Compound; Space group; Case; Functional; Remark; Result
adsorbate-free hexagonal-phase La₂O₃(0001); -; ordered monolayer of the phosphonic acid C18H39O3P (R-PO(OH)2 → RPO3H* + H*, R = octadecyl, H* on a surface anion), 3.74 molecules per square nanometre, with 2 in the computational cell; r2SCAN+rVV10 on rev-vdW-DF2 geometries; "this kind of calculation missed its lab check; such changes were mostly too negative; protons moved, so the layer isn't quite the equation's product; includes a rearrangement of the surface"; surface-dipole contribution to the work function change on coating (vacuum-level step, no band bending) 0.34 eV
non-crystalline In-Ga oxide of metal composition In:Ga = 1:1; -; "O atom (bonded to 3 Ga; 2.69 Å from the defect) at an O vacancy with one H 3.7 Å away (charge -1; as H on metal; the missing O was bonded to 1 In and 2 Ga; the metals nearest to the vacant site are In at 1.5 Å, In at 2.0 Å, In at 2.4 Å, In at 3.3 Å and Ga at 3.3 Å)"; HSE06 on r2SCAN geometries; "such values missed their lab check; a learned potential made the glass; it may ionize in a larger cell; metals trap two of the electrons, and in HSE06 such forms are almost never as stable as charge +1"; ¹⁷O quadrupolar coupling constant C_Q 6.26 MHz
H abstraction, Mo((CH₃)₃CN)2(N(CH₃)₂)2(ads) → Mo((CH₃)₃CN)2(CH₃NCH₂)(N(CH₃)₂)(ads) + H(ads), on Mo(110) with 14.3 Zn atoms/nm² preadsorbed; -; A = 1.75 nm²; RPBE//rev-vdW-DF2; it binds differently on the clean surface; coverage-induced shift of the transition-state energy from its clean-surface value, both relative to the gas phase 2.84 eV
glassy MgAl₂O₄; -; reaction Mg-O + HF → Mg-F + H-O of one molecule with one Mg-O bond, reacting Mg–O bond of 1.96 Å, one selected for a low-lying TS, attacked Mg 5-fold coordinated by O, leaving O with 2 Al and 1 Mg neighbours at 109° and 133° to the bond, product state; r2SCAN+rVV10; "a learned potential made the glass; other bonds change too; the attacked bond doesn't fully break"; "Bader charge on the attacked Mg atom 1.70 e; AIM charge on the departing oxygen atom -1.52 e; Bader charge of the fluorine from the molecule -0.89 e; net atomic charge of the transferred H from Bader analysis 0.66 e"
monoclinic Ga₂O₃; -; gold dopant on a gallium site (Au_Ga), charge -1, spin 1/2, on the Ga site with 6 O at a mean 2.00 Å, about C1 symmetry, nucleus: O with 2 Ga at 1.80 Å and 1 Au at 2.09 Å, 2.09 Å from the atom with the most spin; HSE06; -; site-projected net spin of p character (PAW sphere) 0.063 electrons
HfO2; Pca21; N on O's site, charge +1, at a 3-fold site of O, C1 symmetry; PBEsol at r2SCAN's lattice; -; nitrogen–oxygen bond distance in the defect center 1.526 Å
hydroxylated wurtzite ZnO(0001), with 5.6 bridging OH per nm²; -; ordered monolayer of the aminosilane C22H49NSi (O-H* + R-SiMe2(NMe2) → O-SiMe2R* + HNMe2, R = octadecyl), 2.22 molecules per nm², 2 per cell; rev-vdW-DF2; "not checked against measurements; the polar slab has an unscreened field"; "energy change per molecule on reaction of the gas with the uncoated surface (negative if energy is released) -2.09 eV; area-normalized reaction energy with respect to the uncoated substrate and the vapor (negative values favorable) -4.6 eV/nm²"
uncovered Cu(111) substrate; -; one impact of a neutral 25 eV Xe atom, target at 0 K, bombarded at normal incidence, line of incidence 0.71 and 1.90 Å from two Cu atoms in the top surface plane, depth zero at the highest host atom, negative on the vacuum side; r2SCAN molecular dynamics; one trajectory, not a mean; "projectile's kinetic energy 1.3 fs into the simulation 25.05 eV; projectile's kinetic energy 11.6 fs into the simulation 25.04 eV; projectile's kinetic energy 22.3 fs into the simulation 24.95 eV; projectile's kinetic energy 33 fs into the simulation 24.33 eV; projectile's kinetic energy 44.2 fs into the simulation 20.04 eV; projectile's kinetic energy 51.9 fs into the simulation 11.72 eV"